crystal, system, theory, remark, result
uncovered (0001) face of ruthenium, "Cl atom (bonded to 3 Ru of the surface; one of 2 alike) of reacted SOCl2 (split into OS (on Ru) and 2 × Cl (on Ru)), coverage 0.99 per nm²", RPBE ΔSCF on r²SCAN+rVV10 geometries, other products may be lower, "core-level Cl 2p3/2 binding energy (from the Fermi level, calibrated to one measured line) 198.89 eV"
"dried amorphous SiO2, with strained, exposed Si and 1.4 free OH per nm²", "Cl atom (bonded to Zr; one of 4 alike) of intact adsorbed ZrCl4, coverage 0.69 per nm²", PBEsol ΔSCF on r²SCAN+rVV10 geometries, "its lab check passed, but had no case like this; one small patch, and a learned potential made the glass; the surface is metastable, as it has a lower form; at best metastable, as a reacted form is lower", "core-level Cl 2p3/2 binding energy (from the vacuum level of the adsorbate-free surface, calibrated to one measured line) 204.68 eV"
amorphous InGaZnO4 bearing 6.9 OH groups per square nanometer, "Cl atom (in AlClHO; bonded to Al) of the adsorbed product of the step O-AlMeCl* + H2O → O-AlCl(OH)* + CH4 (earlier: AlMe2Cl monomer binds at O-H and loses Me as CH4), coverage 0.86 per nm²", r²SCAN ΔSCF on r²SCAN+rVV10 geometries, "its lab check passed, but had no case like this; one small patch, and a learned potential made the glass; the surface is metastable, as it has a lower form; the product may have lower forms", "core-level Cl 2p3/2 binding energy (from the vacuum level of the adsorbate-free surface, calibrated to one measured line) 204.16 eV"
"dimerized Si(100) (2×1) with a monolayer of Cl, one on each dimer atom", "surface Cl atom (bonded to Si; 1.1 Å below the adsorbate-free surface's top heavy atom) beside intact adsorbed imidazole, coverage 0.85 per nm²", PBEsol ΔSCF on r²SCAN+rVV10 geometries, a bond of the surface opens, "core-level Cl 2p3/2 binding energy (from the vacuum level of the adsorbate-free surface, calibrated to one measured line) 202.83 eV"
uncovered (111) face of copper, "Cl atom (in Al2Cl5; bonded to Al, and to Cu of the surface; one of 2 alike) of reacted Al2Cl6 (split into Al2Cl5 (on Cu) and Cl (on Cu)), coverage 1.14 per nm²", PBEsol ΔSCF on r²SCAN+rVV10 geometries, "its lab check passed, but had no case like this; other products may be lower", "core-level Cl 2p3/2 binding energy (from the Fermi level, calibrated to one measured line) 198.52 eV"
uncovered (110) face of molybdenum, "Cl atom (bonded to Ta, and to 2 Mo of the surface; one of 2 alike) of intact adsorbed TaCl5, coverage 0.89 per nm²", RPBE ΔSCF on r²SCAN+rVV10 geometries, "its lab check passed, but had no case like this; at best metastable, as a reacted form is lower", "core-level Cl 2p3/2 binding energy (from the Fermi level, calibrated to one measured line) 199.19 eV"
"hydroxylated monoclinic HfO2(-111), with 2.3 terminal OH and 2.3 bridging OH per nm²", "Cl atom (bonded to Si; accepting an H bond from O) of intact adsorbed Si(nPr)Cl3, coverage 0.76 per nm²", PBEsol ΔSCF on r²SCAN+rVV10 geometries, "its lab check passed, but had no case like this; at best metastable, as a reacted form is lower", "core-level Cl 2p3/2 binding energy (from the vacuum level of the adsorbate-free surface, calibrated to one measured line) 204.05 eV"
hydroxylated α-Al2O3(0001) (15.3 bridging OH/nm²), "Cl atom (in Cl2Zr; bonded to Zr) of the adsorbed product of the step O-H* + O-ZrCl3* → (O)2ZrCl2* + HCl (earlier: ZrCl4 binds at O-H and loses Cl as HCl), coverage 0.73 per nm²", r²SCAN ΔSCF on r²SCAN+rVV10 geometries, "its lab check passed, but had no case like this; the product may have lower forms", "core-level Cl 2p3/2 binding energy (from the vacuum level of the adsorbate-free surface, calibrated to one measured line) 202.24 eV"